Calculations on monoclinic Sn<sub>2</sub>NiCu<sub>3</sub>Ag<sub>2</sub> in Pm with PET-OMat-S (machine-learned potential) yield a lowest optical phonon at the zone centre (negative if imaginary) of 64.72 cm⁻¹. With PBEsol, we obtain for trigonal ordered Sc<sub>0.25</sub>In<sub>0.25</sub>Al<sub>0.5</sub>N in P3m1 (uniaxial strain ε = -2% along [0001]) a lowest optical phonon at the zone centre (negative if imaginary) of 86.67 cm⁻¹, a mean electronic relative permittivity of 5.911 and a long-wavelength refractive index (mean over directions) of 2.431. With r2SCAN, we obtain for SrEu4Ag5 in P4/mmm a lowest optical phonon at the zone centre (negative if imaginary) of 27.00 cm⁻¹. Calculations on Al3As2Sb in P-3m1 with PBEsol yield a lowest optical phonon at the zone centre (negative if imaginary) of 68.86 cm⁻¹. With MACE-MPA-0 (machine-learned potential), we obtain for trigonal Ti<sub>4</sub>Si<sub>2</sub>CN in P-3m1 a lowest optical phonon at the zone centre (negative if imaginary) of 111.8 cm⁻¹. Calculations on orthorhombic Tl<sub>3</sub>KI<sub>4</sub> in Cmmm with r2SCAN yield a lowest optical phonon at the zone centre (negative if imaginary) of 17.94 cm⁻¹. With PBEsol+D3, we obtain for hexagonal AsSeBr in P6<sub>3</sub>mc a lowest optical phonon at the zone centre (negative if imaginary) of 29.39 cm⁻¹. Calculations on cubic Pt<sub>2</sub>Nb in Fd-3m with PBEsol yield a lowest optical phonon at the zone centre (negative if imaginary) of -68.85 cm⁻¹. With PET-OMAD-S (machine-learned potential), we obtain for cubic CuMo<sub>3</sub> in Pm-3n a lowest optical phonon at the zone centre (negative if imaginary) of 122.3 cm⁻¹. With MACE-MPA-0 (machine-learned potential), we obtain for tetragonal In<sub>5</sub>Hf<sub>4</sub>Zn in P4/mmm a lowest optical phonon at the zone centre (negative if imaginary) of 17.69 cm⁻¹. With SevenNet-0 (machine-learned potential), we obtain for tetragonal ordered Zr<sub>0.8</sub>Ti<sub>0.2</sub>In in P4/mmm a lowest optical phonon at the zone centre (negative if imaginary) of 36.46 cm⁻¹. With PBEsol+D3(BJ), we obtain for orthorhombic CS<sub>2</sub> in Pnma (under an applied pressure of 0.5 GPa) a lowest optical phonon at the zone centre (negative if imaginary) of 28.55 cm⁻¹.